DFT results

Calculations on orthorhombic WOsGe [Pnma] with r²SCAN yield a net magnetic moment of 0.0 μB per atom.

With PBE, we obtain for Lu3O4Br [P4/mmm] a net magnetic moment of 0.0 μB per atom.

Calculations on CuCr2Se3Cl [R-3m] with r²SCAN yield a net magnetic moment of 0.9 μB per atom. Experiment gives CuCr2Se3Cl (spinel, Fd-3m) a saturation moment per atom of 0.629 μB.

Calculations on Pb2MgF6 [Aea2] with HSE06 yield a net magnetic moment of 0.0 μB per atom.

Calculations on rhombohedral Lu$_{2}$Co$_{3}$Be$_{14}$ [R$\bar{3}$m] with r²SCAN yield a net magnetic moment of 0.1 μB per atom.

Calculations on tetragonal Os$_{2}$Si [I4/mmm] with PBE yield a net magnetic moment of 0.0 μB per atom.

Calculations on ν-samarium orthoborate with PBE (remark: 4f moments left out) yield a net magnetic moment of 0.0 μB per atom.

Calculations on orthorhombic SrEuTi$_{2}$O$_{6}$ [Cmmm] with r²SCAN (remark: the magnetic order is undecided) yield a net magnetic moment of 0.7 μB per atom.

Calculations on rhombohedral CsHSe [R3m] with r2SCAN+rVV10 yield a net magnetic moment of 0.0 μB per atom.

With HSE06, we obtain for tetragonal K$_{4}$NiO$_{4}$ [I$\bar{4}$] a net magnetic moment of 0.2 μB per atom.

With r2SCAN+U, we obtain for K2MoBr4 [P4/mmm] a net magnetic moment of 0.0 μB per atom.

With PBE, we obtain for cubic antiperovskite lithium oxide chloride a net magnetic moment of 0.0 μB per atom.